Formula, Symmetry, Functional, ΔE_f [eV/atom]
LuScV2O8, I-4, r²SCAN, -3.2